Computed values

compound, symmetry, case, theory, WF [eV]
ScAg4, I4/m, "(121) surface, ending in ScAg4 over ScAg4", DFT-r2SCAN, 4.21
tetragonal Cu1 Ge2 Hf1(001), P4/nmm, a half layer of Ge termination above Hf, DFT-r2SCAN, 4.88
rhombohedral Bi8 Se9(0001), R-3m, Bi termination above Bi, r²SCAN+rVV10, 4.26
hexagonal Ga1 Ge1 Li1(10-11), P6_3mc, Li termination above Ga, DFT-r2SCAN, 3.42